Crystal	Symmetry	System	Functional	Remark	Result
ordered Ga0.5Al0.5Sb	P-4m2, no. 115	Cu(Al) defect, an ordered alloy, in the growth that favours it most, with chemical potentials relative to the elements of -0.11 eV for Cu and -0.48 eV for Al	r²SCAN+rVV10 with HSE06 band edges	not checked against measurements	formation energy with Fermi level at valence band top (charge -1) 1.86 eV; formation energy with Fermi level at valence band top (charge -2) 2.26 eV; formation energy with Fermi level in mid gap 1.17 eV
ZrSiO4	I41/amd	Ce on Si's site, in the growth that favours it most, with chemical potentials relative to the elements of -8.97 eV for Ce and -7.11 eV for Si	r²SCAN with HSE06 band edges	not converged with the cell's size; not checked against measurements	formation energy with Fermi level at valence band top (charge +2) 2.17 eV; formation energy with Fermi level at valence band top (charge 0) 4.37 eV; formation energy with Fermi level at valence band top (charge -1) 9.13 eV; formation energy with Fermi level in mid gap 4.37 eV
Ge4SeS3	P-1	Gd on Ge's site, an ordered alloy, on the 2i site with 3 S neighbours at a mean 2.44 Å, with chemical potentials relative to the elements of 0 eV for Gd and 0 eV for Ge	r²SCAN+rVV10 with HSE06 band edges	not converged with the cell's size; the guest's 4f shell is frozen; not checked against measurements	formation energy with Fermi level at valence band top (charge +1) -4.81 eV; formation energy with Fermi level in mid gap -4.00 eV
stibnite Sb2S3	Pnma	interstitial Co, in the growth that favours it most, with chemical potentials relative to the elements of -0.69 eV for Co	r²SCAN+rVV10 with HSE06 band edges	a lower state may be missing; an unsure finite-size correction; not checked against measurements	formation energy with Fermi level at valence band top (charge -5) 8.54 eV
ordered Mg0.75Cd0.25Te	P-43m, no. 215	Ir(Cd) defect, an ordered alloy, in the growth that favours it most, with chemical potentials relative to the elements of 0 eV for Ir and -0.52 eV for Cd	r²SCAN+rVV10 with HSE06 band edges	the defect may not keep this charge in a larger cell; an unsure finite-size correction; not checked against measurements	formation energy with Fermi level at valence band top (charge +3) 2.16 eV
rhombohedral Bi2Te3	-	O(i) defect, in the growth that favours it most, with chemical potentials relative to the elements of -1.87 eV for O	r²SCAN+rVV10 with HSE06 band edges	a lower state may be missing; not checked against measurements	formation energy with Fermi level at valence band top (charge 0) 1.37 eV; formation energy with Fermi level at valence band top (charge -1) 2.35 eV; formation energy with Fermi level at valence band top (charge -2) 2.37 eV; formation energy with Fermi level in mid gap 1.37 eV
rhombohedral BaTiO3	R3m	Br on O's site, in the growth that favours it most, with chemical potentials relative to the elements of -2.97 eV for Br and -4.86 eV for O	r²SCAN with HSE06 band edges	not checked against measurements	formation energy with Fermi level at valence band top (charge +1) 0.17 eV; formation energy with Fermi level in mid gap 2.15 eV
α-Ga2O3	R-3c	Ir on Ga's site, in the growth that favours it most, with chemical potentials relative to the elements of 0 eV for Ir and -3.04 eV for Ga	r²SCAN with HSE06 band edges	not converged with the cell's size; an unsure finite-size correction; not checked against measurements	formation energy with Fermi level at valence band top (charge +4) -4.08 eV
Dy2O3	Ia-3	interstitial Zn, in the growth that favours it most, with chemical potentials relative to the elements of 0 eV for Zn	r²SCAN with HSE06 band edges	a lower state may be missing; the guest's 4f shell is frozen; not checked against measurements	formation energy with Fermi level at valence band top (charge +1) 0.53 eV; formation energy with Fermi level in mid gap 1.53 eV
wurtzite BeO	P63mc	Au on Be's site, in the growth that favours it most, with chemical potentials relative to the elements of 0 eV for Au and -4.85 eV for Be	r²SCAN with HSE06 band edges	not converged with the cell's size; an unsure finite-size correction; not checked against measurements	formation energy with Fermi level at valence band top (charge +3) 2.90 eV; formation energy with Fermi level at valence band top (charge +2) 2.39 eV; formation energy with Fermi level at valence band top (charge -3) 25.74 eV
ordered In0.25Al0.75As	P-43m, no. 215	Cr(i) defect, an ordered alloy, in the growth that favours it most, with chemical potentials relative to the elements of -0.02 eV for Cr	r²SCAN with HSE06 band edges	a lower state may be missing; not checked against measurements	formation energy with Fermi level at valence band top (charge +2) 0.47 eV; formation energy with Fermi level at valence band top (charge +1) 0.58 eV; formation energy with Fermi level in mid gap 1.66 eV
ordered In0.5Al0.5P	P-4m2, no. 115	Co(Al) defect, in the growth that favours it most, with chemical potentials relative to the elements of -0.38 eV for Co and -0.83 eV for Al	r²SCAN with HSE06 band edges	not checked against measurements	formation energy with Fermi level at valence band top (charge 0) 1.96 eV; formation energy with Fermi level at valence band top (charge -1) 2.48 eV; formation energy with Fermi level at valence band top (charge -2) 4.66 eV; formation energy with Fermi level in mid gap 1.35 eV